DFT results

We ran r2SCAN+rVV10 on SrLaAuSeS2 (Cmcm) (remark: elastically unstable) and found that its single-crystal elastic constant C11 is 117 GPa, its single-crystal elastic constant C12 is 39.9 GPa, its single-crystal elastic constant C13 is 21.2 GPa, its single-crystal elastic constant C22 is 69.8 GPa, its single-crystal elastic constant C23 is 30.0 GPa and its single-crystal elastic constant C33 is 87.2 GPa.

When C12H8O3S (P-1) is calculated with r2SCAN+rVV10, the single-crystal elastic constant C24 is 1.0 GPa, the single-crystal elastic constant C25 is -0.1 GPa, the single-crystal elastic constant C26 is -4.8 GPa, the single-crystal elastic constant C34 is -0.9 GPa, the single-crystal elastic constant C35 is -0.9 GPa and the single-crystal elastic constant C36 is 0.1 GPa.